Calculated properties

formula; space group; case; method; remark; maximum zone-center phonon frequency (no LO-TO splitting) [cm⁻¹]
La3SnO; Pm-3m; +0.8% biaxial strain in the (001) plane; HSE06 hybrid DFT; without LO-TO splitting; 355
La2N; P-3m1; -; SevenNet-l3i5 (machine-learned potential); "doubtful: it relaxed to a cell whose proportions differ from the given one's by over 8%; without LO-TO splitting"; 229
RbF2; I4/mmm; +3% uniaxial strain along [100], other dimensions held; r2SCAN meta-GGA; without LO-TO splitting; 420
ZrTiCo2Cu2In2; P-4m2; +0.8% biaxial strain in the (110) plane; r2SCAN meta-GGA; without LO-TO splitting; 240
monoclinic Ag2CO3; -; -; HSE06 hybrid DFT; without LO-TO splitting; 1560
Zn2OSe; P3m1; at 1 GPa; HSE06 hybrid DFT; without LO-TO splitting; 485
NbIr2Cu; P4/mmm; -; SevenNet-0 (machine-learned potential); without LO-TO splitting; 161
Sc3AlN4; I4/mmm; at 2.5 GPa; DFT (PBEsol); without LO-TO splitting; 605
Pd2B; C2/m; -; SevenNet-0 (machine-learned potential); "doubtful: it relaxed to a cell whose proportions differ from the given one's by over 8%; without LO-TO splitting"; 523
HfZrAg; P4/nmm; -; DFT (PBEsol); without LO-TO splitting; 191
Sr2LuFeO6; Fm-3m; -; r2SCAN meta-GGA; "not the ground state; without LO-TO splitting"; 776
Sc2Ru3Sn; Cmmm; -; HSE12s; without LO-TO splitting; 280
Tl3TaSe4; I-43m; -; DFT (PBEsol); without LO-TO splitting; 274
InAl4Sb4P; Cm; -; r2SCAN meta-GGA; without LO-TO splitting; 392
Ta2WVC4; Amm2; -; PET-OMat-S (machine-learned potential); without LO-TO splitting; 685
Ba2NF; R-3m; at 4 GPa; DFT (PBEsol); without LO-TO splitting; 407
SrO3; Aea2; at 5 GPa; r2SCAN meta-GGA; without LO-TO splitting; 933
SnGe2Sb2Te6; R3m; at 6 GPa; r2SCAN+rVV10; without LO-TO splitting; 198
Ti2Mo2C3; C2/m; on the lattice of Ti2Cr2C3; r2SCAN meta-GGA; without LO-TO splitting; 1016
Hg3S2Se; Imm2; -; r2SCAN meta-GGA; without LO-TO splitting; 269
HgZn5S4Te2; R3; +3% shear strain between [11-20] and [0001]; Stillinger-Weber (force field); without LO-TO splitting; 432
tetragonal YC2; I4/mmm; -1% biaxial strain in the (001) plane; HISS; without LO-TO splitting; 1778
MgCd3S4; C2/m; -; HSE06 hybrid DFT; without LO-TO splitting; 285
IrRhZn4Si2; P-6m2; -; PET-OMAD-S (machine-learned potential); without LO-TO splitting; 408
Sc3Pb2; R-3m; -; r2SCAN meta-GGA; without LO-TO splitting; 265
Hf2PdAl3; R-3m; -; MACE-MPA-0 (machine-learned potential); without LO-TO splitting; 406
Ta2CrIr; P4/mmm; -; r2SCAN meta-GGA; without LO-TO splitting; 283
Hg2Ga2O5; R3m; -; DFT (PBEsol); without LO-TO splitting; 598
Cs2SnCl2I2; I4/mmm; -0.8% biaxial strain in the (100) plane; DFT (PBEsol); without LO-TO splitting; 112
Ta3Li2; I4/mmm; on the lattice of Ta3Cu2; DFT (PBEsol); without LO-TO splitting; 473
KGaC2O6; R-3; on the lattice of KAlC2O6; DFT (PBEsol); without LO-TO splitting; 1422
Ni8Al3B; P422; -; r2SCAN meta-GGA; without LO-TO splitting; 597